Simulation summary

Formula & Space group & System & Method & V/N [Å^3/atom] \\
\hline
HfZr4N5 & I4/mmm & +0.75% biaxial strain in the (110) plane & PET-OMat-S (machine-learned potential) & 12.2 \\